Calculated properties

When a neutral vacancy on the Rb sublattice in Cd<sub>4</sub>RbP<sub>2</sub>As [R-3m, rhombohedral] (relative to the pure elements, supercell of 32 atoms) is calculated with DFT (r2SCAN), the formation energy is 2.3 eV.
When MnMg<sub>3</sub>O<sub>4</sub> [Cmmm, orthorhombic] is calculated with DFT (r2SCAN), the a-axis lattice constant is 6.051 Å, the lattice parameter b is 8.541 Å and the c is 3.006 Å.
We ran PET-MAD-S 1.6 (machine-learned potential) on Ca<sub>2</sub>TeF<sub>2</sub> [Fmmm, orthorhombic] and found that its atomic volume is 20 Å3/atom.
When Ga-site Zn in GaFeCrV [F-43m, cubic] (1 of 8 replaced) is calculated with DFT-PBEsol (remark: doubtful), the D(E) averaged from about 0.4 eV below to about 0.4 eV above E<sub>F</sub> is 0.721 states/eV per atom, the spin polarization around the Fermi energy is -67.37 %, the total spin moment per cell is 16.47 μB and the highest spin moment of any atom is 1.711 μB.
When neutral interstitial Ga in AlGa<sub>2</sub>Ca<sub>4</sub> [R-3m, rhombohedral] (supercell size: 28 atoms) is calculated with DFT (r2SCAN), the D(E) averaged from about 0.4 eV below to about 0.4 eV above E<sub>F</sub> is 0.542 states/eV per atom.
We ran EAM (force field) on the (110) face of CuNiPd [I4mm, tetragonal] (9.4 Å thin film) and found that its surface energy σ is 1.6 J m⁻².
When Te-site Mn in TeO<sub>2</sub> [P2<sub>1</sub>2<sub>1</sub>2<sub>1</sub>, orthorhombic] (1 of 8 replaced) is calculated with DFT (r2SCAN), the total spin moment per cell is 3 μB and the highest spin moment of any atom is 2.669 μB.
When Zr substituting for W in WTi2VC4 [R-3m] (1 in 4) is calculated with r2SCAN+rVV10, the substitution energy E<sub>sub</sub> is -1.6 eV.
When a neutral C interstitial in Ni<sub>3</sub>CoFe<sub>2</sub> [Cmmm, orthorhombic] (supercell size: 36 atoms) is calculated with HSE03, the D(E) averaged from about 0.4 eV below to about 0.4 eV above E<sub>F</sub> is 0.310 states/eV per atom, the spin polarization around the Fermi energy is -22.51 %, the total spin moment per cell is 60.74 μB and the highest spin moment of any atom is 3.342 μB.
We ran mBEEF on Pt<sub>7</sub>ZrGe<sub>2</sub> [I4/mmm, tetragonal] and found that its D(E) averaged from about 0.2 eV below to about 0.2 eV above E<sub>F</sub> is 0.260 states/eV per atom.
We ran DFT (LDA) on W-site Sb in Mo<sub>3</sub>WSe<sub>8</sub> [P-6m2, hexagonal] (1 of 4 replaced) (remark: doubtful) and found that its total spin moment per cell is 0.000 μB and its highest spin moment of any atom is 0.000 μB.
When a neutral B interstitial in Pt<sub>2</sub>YSrP<sub>2</sub> [P-3m1, trigonal] (relative to the pure elements, supercell of 24 atoms) is calculated with DFT (LDA) (remark: doubtful: it includes the strain energy of another functional's geometry), the formation energy is 1.4 eV.
When V9Te7Se [P1] is calculated with DFT (LDA), the calculated E<sub>g</sub> is 0.0 eV.
We ran PBEsol+DMFT on the (100) face of VZrSe<sub>4</sub> [P2<sub>1</sub>, monoclinic] (11.1 Å thin film) (remark: doubtful: the cells may differ in a second way, such as a distortion that only some of them made, so their differences needn't come from the stated change) and found that its largest screened d-shell local moment in the paramagnetic phase is 0.972 μB and its m*/m<sub>band</sub> is 1.892.
When gamma AlTi is calculated with AM05, the D(E) averaged from about 0.4 eV below to about 0.4 eV above E<sub>F</sub> is 0.903 states/eV per atom.
We ran r2SCAN+D3(BJ) on a neutral vacancy on the S sublattice (site 4 of 7) in ZrHf<sub>3</sub>S<sub>7</sub>Se [Pm, monoclinic] (supercell size: 24 atoms) (remark: doubtful: the moment doesn't fit the electron count, so bands are partly filled on this k-mesh) and found that its total spin moment per cell is 1.605 μB and its highest spin moment of any atom is 0.173 μB.
When the (10-10) face of Fe<sub>3</sub>As [P6<sub>3</sub>/mmc, hexagonal] (4.3 Å thin film) is calculated with DFT-PBEsol, the WF is 4.6 eV.
We ran DFT (r2SCAN) on a neutral V vacancy (site 2 of 2) in V4GeSiN2 [P-6m2] (32-atom cell, from the pure elements) and found that its formation energy is 1.1 eV.
We ran hybrid DFT (HSE06) on the (110) surface of Nb5Ir4Pd [P4/mmm] (4.0 Å film) and found that its WF is 4.2 eV.
We ran HISS on the (10-10) face of Al<sub>4</sub>GaFe<sub>7</sub> [P-3m1, trigonal] (7.0 Å thin film) (remark: doubtful: the cells may differ in a second way, such as a distortion that only some of them made, so their differences needn't come from the stated change) and found that its D(E) averaged from about 0.2 eV below to about 0.2 eV above E<sub>F</sub> is 0.191 states/eV per atom, its spin polarization around the Fermi energy is 22.65 % and its highest spin moment of any atom is 3.183 μB.
We ran r2SCAN+SOC on W-site Bi (site 1 of 3) in W<sub>3</sub>VN<sub>4</sub> [Pmm2, orthorhombic] (1 of 12 replaced) (remark: doubtful: it includes the strain energy of another functional's geometry) and found that its substitution energy E<sub>sub</sub> is 5.3 eV.
We ran DFT-PBEsol on the (111) face of ReRb<sub>2</sub>I<sub>6</sub> [Fm-3m, cubic] (19.4 Å thin film) (remark: not the ground state) and found that its magnetic moment per atom is 0.3 μB/atom.
When P-site Si (site 4 of 4) in Al<sub>2</sub>InBP<sub>4</sub> [Pm, monoclinic] (1 of 16 replaced) is calculated with TM (remark: doubtful: it includes the strain energy of another functional's geometry), the substitution energy E<sub>sub</sub> is 0.9 eV.
We ran DFT-PBEsol on Y<sub>4</sub>P<sub>3</sub>Bi [Pm-3m, cubic] and found that its formation energy per atom is -1.4 eV/atom.